First-principles data

According to DFT (LDA), body-centered cubic aluminium has a density of states within about 0.2 eV of the Fermi level of 0.411 states/eV per atom and a mean Fermi velocity of 16.43 10⁵ m/s.
According to LAK, Al2SrGe2 (P-3m1, trigonal) (same cell size and shape as CaAl2Ge2) has a density of states within about 0.2 eV of the Fermi level of 0.054 states/eV per atom.